According to r2SCAN meta-GGA, KLi6PtO6 (space group R-3m) has a formation energy of -1.68 eV/atom.
At the r2SCAN meta-GGA level, Rh9WTa2 (space group P4/mmm) shows a formation energy of -0.52 eV/atom.
At the r2SCAN meta-GGA level, NaLiTeF6 (space group P42nm) shows a formation energy of -2.56 eV/atom.
At the r2SCAN meta-GGA level, RuBiCaO6 (space group P-31c) shows a formation energy of -1.56 eV/atom.